DFT results

[harmonic transition-state theory on rev-vdW-DF2] cyclo[CCH2CH2CHCHCH2CH2CH]* + O* → cyclo[CCCH2CH2CHCHCH2CH2]* + OH* on Ru(0001) (remark: this method missed its lab check on barriers): log10(k_f/s⁻¹) at 200 °C, per site at unit coverages = 2.2, log10(k_f/s⁻¹) at 300 °C, per site at unit coverages = 4.2, log10(k_f/s⁻¹) at 400 °C, per site at unit coverages = 5.5, 300 °C reverse rate constant per site at unit coverages, log10(k/s⁻¹) = 5.2
[harmonic transition-state theory on optB88-vdW//rev-vdW-DF2] CH2NH* dissociation into CH2* and NH* on Mo(110) (remark: the same calculation in rev-vdW-DF2 missed its lab check on barriers): log10 of the rate constant of the forward reaction in s⁻¹ at 200 °C = 6.3, log10 of the rate constant of the forward reaction in s⁻¹ at 300 °C = 7.5, log10 of the rate constant of the forward reaction in s⁻¹ at 400 °C = 8.4, 300 °C reverse rate constant per site at unit coverages, log10(k/s⁻¹) = -2.9, log10 of the reactive sticking coefficient at 300 °C = 0.0
[harmonic transition-state theory on optB88-vdW//rev-vdW-DF2] the reaction BH* → B* + H* on Rh(111) (remark: the same calculation in rev-vdW-DF2 missed its lab check on barriers): log10 of the rate constant of the forward reaction in s⁻¹ at 200 °C = 7.5, log10 of the rate constant of the forward reaction in s⁻¹ at 300 °C = 8.5, log10 of the rate constant of the forward reaction in s⁻¹ at 400 °C = 9.2, 300 °C reverse rate constant per site at unit coverages, log10(k/s⁻¹) = 10.5